DFT results

Crystal & Space group & Theory & Calculated lowest direct bandgap [eV] \\
\hline
Pb3SnTe4 & P4/mmm & PBE0 & 1.286 \\